| formula | space group | system | functional | result |
|---|---|---|---|---|
| MoPt2Zn | Pmma, #51 | NSP calculation | r2SCAN | ρ 15.57 g/cm^3; cohesive energy 5.05 eV atom⁻¹; density of states at the Fermi energy 0.52 per eV per atom |
| Br2Cl2O4Si3 | I-4, #82 | - | r2SCAN | electronic contribution to the dielectric constant from r2SCAN 2.12 |
| Ca2CrO6Ru | P2_1/c, #14 | - | a test of r²SCAN's magnetic order (no splitting calculated) | average altermagnetic splitting ⟨ΔE⟩ from HSE06 0.000 eV |
| CaMn3Si4O12 | Im-3 | - | r²SCAN+U | maximum local magnetic moment 4.23 Bohr magnetons; μ_0M_s 0.33 T; energy advantage of parallel spin alignment over the best alternative arrangement -6 meV per magnetic atom |